DFT results

With HSE06 hybrid DFT, we obtain for BeAg24Sr7F48 [P1] a theoretical band gap of 0.60 eV. Calculations on Mo3Mg2O8 [P63mc] with r2SCAN+U+rVV10 yield a theoretical band gap of 2.49 eV. With r2SCAN+rVV10, we obtain for Tl2ThTe3 [Pnma] a theoretical band gap of 1.18 eV. With HSE06 hybrid DFT, we obtain for C4H4I2 [P-1] a theoretical band gap of 3.47 eV. With r2SCAN meta-GGA, we obtain for Pb2Ta2O7 [P2/c] a theoretical band gap of 2.47 eV. Calculations on Co16Ag3Li13C64O64 [R3m] with HSE06 hybrid DFT yield a theoretical band gap of 3.14 eV. Calculations on Cr3BO6 [Pnma] with HSE06 hybrid DFT yield a theoretical band gap of 4.20 eV. Calculations on Ca2Ba3As3 [P63/mcm] with r2SCAN+rVV10 yield a theoretical band gap of 0.20 eV. With r2SCAN meta-GGA, we obtain for Hf8Ti20Nb4CuC20S16 [P3m1] a theoretical band gap of 0.00 eV. With r2SCAN meta-GGA, we obtain for Ir4In2Sc2Sr7Ba5O24 [P2] a theoretical band gap of 2.14 eV. With r2SCAN meta-GGA, we obtain for Ga18EuB5ON23 [P1] a theoretical band gap of 0.16 eV. Calculations on Ta5Au6C4 [P-3m1] with r2SCAN meta-GGA yield a theoretical band gap of 0.00 eV.